First-principles data

Compound & Symmetry & System & Functional & Result \\
\hline
Ti2Mn2Co2AlGe & P-4m2 & - & PBEsol+DMFT & largest lasting moment of a d shell in the paramagnet 0.625 μB; largest instantaneous moment of a d shell 1.882 μB; mass enhancement of the quasiparticles 1.489 \\
tetragonal Zn$_{2}$GeVAs$_{4}$ & I-42m, No. 121 & on the lattice of Zn2GeSiAs4 & PBEsol+DMFT & largest lasting moment of a d shell in the paramagnet 1.196 μB; largest instantaneous moment of a d shell 2.102 μB; mass enhancement of the quasiparticles 2.516 \\
rhombohedral NbSeS & R-3m, No. 166 & - & PBEsol+DMFT & largest lasting moment of a d shell in the paramagnet 0.163 μB; largest instantaneous moment of a d shell 1.708 μB; mass enhancement of the quasiparticles 1.112 \\
rhombohedral Hf-Zr-Pt-Pd compound Hf$_{3}$Zr$_{3}$PtPd & R3, No. 146 & - & PBEsol+DMFT & largest lasting moment of a d shell in the paramagnet 0.020 μB; largest instantaneous moment of a d shell 0.847 μB; mass enhancement of the quasiparticles 1.002 \\
orthorhombic strontium copper oxide (SrCuO$_{2}$) & Cmcm, No. 63 & +2% uniaxial strain along [010] & PBEsol+DMFT & largest lasting moment of a d shell in the paramagnet 0.932 μB; largest instantaneous moment of a d shell 0.974 μB \\
Co4PdFe & Pmm2 & - & PBEsol+DMFT & largest lasting moment of a d shell in the paramagnet 2.290 μB; largest instantaneous moment of a d shell 2.632 μB \\
CoCuAs & P4/nmm & - & PBEsol+DMFT & largest lasting moment of a d shell in the paramagnet 0.248 μB; largest instantaneous moment of a d shell 1.405 μB; mass enhancement of the quasiparticles 1.353 \\
trigonal copper(I) hexafluoroantimonate (CuSbF$_{6}$) & P-3m1, No. 164 & - & PBEsol+DMFT & largest lasting moment of a d shell in the paramagnet 1.851 μB; largest instantaneous moment of a d shell 1.887 μB \\
trigonal ordered TaW$_{4.5}$Mo$_{0.5}$ & P-3m1, No. 164 & -0.8% biaxial strain in the (11-20) plane & PBEsol+DMFT & largest lasting moment of a d shell in the paramagnet 0.000 μB; largest instantaneous moment of a d shell 1.709 μB; mass enhancement of the quasiparticles 1.006 \\
orthorhombic Hf-Nb-Pt compound Hf$_{3}$Nb$_{3}$Pt$_{2}$ & Pmm2, No. 25 & -1.5% uniaxial strain along [010] & PBEsol+DMFT & largest lasting moment of a d shell in the paramagnet 0.133 μB; largest instantaneous moment of a d shell 1.748 μB; mass enhancement of the quasiparticles 1.068 \\
tetragonal Tl$_{2}$CuCl$_{2}$Br$_{2}$ & I4/mmm, No. 139 & - & PBEsol+DMFT & largest lasting moment of a d shell in the paramagnet 0.016 μB; largest instantaneous moment of a d shell 0.204 μB; mass enhancement of the quasiparticles 1.000 \\
Sr2FeTaO6 & P4/mmm & - & PBEsol+DMFT & largest lasting moment of a d shell in the paramagnet 4.597 μB; largest instantaneous moment of a d shell 4.637 μB \\
tetragonal Sc-Co-Ga compound Sc$_{5}$Co$_{4}$Ga & P4/mmm, No. 123 & +2.4% uniaxial strain along [100] & PBEsol+DMFT & largest lasting moment of a d shell in the paramagnet 0.259 μB; largest instantaneous moment of a d shell 1.433 μB; mass enhancement of the quasiparticles 1.443 \\
Heusler ZrPd$_{2}$In & - & - & PBEsol+DMFT & largest lasting moment of a d shell in the paramagnet 0.000 μB; largest instantaneous moment of a d shell 0.759 μB; mass enhancement of the quasiparticles 1.015 \\
tetragonal HgVC$_{4}$N$_{4}$S$_{4}$ & I-4, No. 82 & - & PBEsol+DMFT & largest lasting moment of a d shell in the paramagnet 1.584 μB; largest instantaneous moment of a d shell 2.050 μB \\
monoclinic Ta-Co-Al compound Ta$_{4}$CoAl$_{3}$ & Cm, No. 8 & - & PBEsol+DMFT & largest lasting moment of a d shell in the paramagnet 0.604 μB; largest instantaneous moment of a d shell 1.559 μB; mass enhancement of the quasiparticles 1.339 \\